Computed values

Task: estimate the PBE+D3(BJ) result for Sn3ZnO4 (Pmm2) (remark: without LO-TO splitting).
Answer: top zone-centre optical mode 530 cm-1

Q: What does Stillinger-Weber (force field) give for Zn6SeTe5 (C2) (remark: without LO-TO splitting)?
A: The top zone-centre optical mode is 303 cm-1.

Task: estimate the PET-OMat-S (machine-learned potential) result for YSc4N5 (C2/m) (remark: without LO-TO splitting).
Answer: top zone-centre optical mode 601 cm-1

Q: What does DFT-PBE give for MoGeSi (I4mm) (remark: without LO-TO splitting)?
A: The top zone-centre optical mode is 352 cm-1.

Task: estimate the PET-OMat-S (machine-learned potential) result for TiSnSe4 (Imma) (remark: without LO-TO splitting).
Answer: top zone-centre optical mode 265 cm-1

Q: What does DFT-PBE give for Pb3SnSeTe3 (P4/mmm) (remark: without LO-TO splitting)?
A: The top zone-centre optical mode is 112 cm-1.

Q: What does DFT (LDA) give for MoSeTe (R3m) (remark: without LO-TO splitting)?
A: The top zone-centre optical mode is 321 cm-1.

Q: What does PET-OMat-S (machine-learned potential) give for CoNi2Al3 (P2_1/m) (remark: without LO-TO splitting)?
A: The top zone-centre optical mode is 358 cm-1.

Task: estimate the DFT-PBEsol result for ordered PbS0.5Se0.5 (Pmn2_1) (remark: without LO-TO splitting).
Answer: top zone-centre optical mode 179 cm-1

Q: What does DFT-PBEsol give for WMoC (P3m1) (remark: without LO-TO splitting)?
A: The top zone-centre optical mode is 638 cm-1.

Q: What does Stillinger-Weber (force field) give for HgZn4Se3Te2 (R3m) (remark: without LO-TO splitting)?
A: The top zone-centre optical mode is 322 cm-1.

Task: estimate the PBE+D3(BJ) result for ZnGeBr6 (R3) (remark: without LO-TO splitting).
Answer: top zone-centre optical mode 237 cm-1

Q: What does MACE-MPA-0 (machine-learned potential) give for Ti3CN2 (Immm) (remark: without LO-TO splitting)?
A: The top zone-centre optical mode is 634 cm-1.

Q: What does DFT-PBEsol give for CsRbCu2O4 (Amm2) (remark: without LO-TO splitting)?
A: The top zone-centre optical mode is 660 cm-1.

Q: What does PET-OMAD-S (machine-learned potential) give for Pb4SnS3Te2 (I4mm) (remark: without LO-TO splitting)?
A: The top zone-centre optical mode is 203 cm-1.

Q: What does SevenNet-l3i5 (machine-learned potential) give for HfWC (P3m1) (remark: without LO-TO splitting)?
A: The top zone-centre optical mode is 530 cm-1.